Computed values

Crystal; Symmetry; Case; observed; Method; Remark; Result
NbTaCN; P3m1, No. 156; -; -; PBEsol; -; "density of states within about 0.2 eV of the Fermi energy 0.396 states/eV per atom; average band velocity magnitude at EF 4.626 10⁵ m/s"
TaOTe; Cmmm, No. 65; -; -; PBEsol; -; density of states within about 0.2 eV of the Fermi energy 0.641 states/eV per atom
TaWGe₂Si₂; P4mm, No. 99; -; -; PBE; -; density of states within about 0.2 eV of the Fermi energy 0.236 states/eV per atom
Sn₂Ag₂Sr; I4/mmm, No. 139; -; -; LDA; -; density of states within about 0.2 eV of the Fermi energy 0.316 states/eV per atom
Sn₅C₃; Cm, No. 8; -; -; LDA; -; density of states within about 0.2 eV of the Fermi energy 0.242 states/eV per atom
ZnEu₂Se₃; I4/mmm, No. 139; -; -; r²SCAN; doubtful; "density of states within about 0.2 eV of the Fermi energy 0.934 states/eV per atom; spin polarization ratio near the Fermi energy 88.80 %"
L10 FeNi; -; [001] axis strained uniaxially by +1.5%; unstrained Fe0.5Ni0.5 (alloy, Fm-3m): ordered moment = 2.54 μB (single crystal, for Fe, 300 K, disordered, neutron scattering); PBE; -; "density of states within about 0.2 eV of the Fermi energy 0.639 states/eV per atom; average band velocity magnitude at EF 4.646 10⁵ m/s; spin polarization ratio near the Fermi energy -44.47 %; maximum site-projected spin moment 2.662 Bohr magnetons; energy difference ΔE with respect to the unstrained lattice 1.585 meV/atom; uniaxial stress (tension positive) 2.953 GPa"
Cu₂HfSc; P4/mmm, No. 123; +1% axial strain along [100] at fixed cross-section; -; AM05; -; density of states within about 0.2 eV of the Fermi energy 1.130 states/eV per atom
NbScSe₂Te₂; P6̄m2, No. 187; at the lattice parameters of YNbSe₂Te₂; -; rev-vdW-DF2; -; density of states within about 0.2 eV of the Fermi energy 0.983 states/eV per atom
VN; P6₃/mmc, No. 194; -; -; LAK; -; "density of states within about 0.2 eV of the Fermi energy 0.301 states/eV per atom; average band velocity magnitude at EF 2.680 10⁵ m/s; total energy with respect to the NaCl-type structure -100.8 meV/atom"
SnCrTe3; -; sheet, on the lattice of GeCrTe3; -; PBEsol; -; "density of states within about 0.2 eV of the Fermi energy 0.222 states/eV per atom; spin polarization ratio near the Fermi energy -40.32 %; maximum site-projected spin moment 2.923 Bohr magnetons"
BiTe; P6₃/mmc, No. 194; -; -; LDA; -; "density of states within about 0.2 eV of the Fermi energy 0.820 states/eV per atom; average band velocity magnitude at EF 4.712 10⁵ m/s"
Zn₂AuHf₃; P3̄m1, No. 164; [0001] axis strained uniaxially by +1%; -; PBEsol; -; "density of states within about 0.2 eV of the Fermi energy 0.938 states/eV per atom; energy difference ΔE with respect to the unstrained lattice 0.603 meV/atom; uniaxial stress (tension positive) 1.315 GPa"
PtNbSi₂; Pmmm, No. 47; -; -; PBEsol; -; "density of states within about 0.2 eV of the Fermi energy 0.570 states/eV per atom; average band velocity magnitude at EF 4.938 10⁵ m/s"
PtCo₂Fe₃; P3̄m1, No. 164; under +1.12% shear between [112̄0] and [0001]; -; PBEsol; -; "density of states within about 0.2 eV of the Fermi energy 1.051 states/eV per atom; spin polarization ratio near the Fermi energy -73.22 %; maximum site-projected spin moment 2.741 Bohr magnetons; energy difference ΔE with respect to the unstrained lattice 0.111 meV/atom; shear stress 0.286 GPa"
MoSiC₂; P3m1, No. 156; (0001)-plane biaxial strain: -0.75%; -; PBEsol; -; density of states within about 0.2 eV of the Fermi energy 0.426 states/eV per atom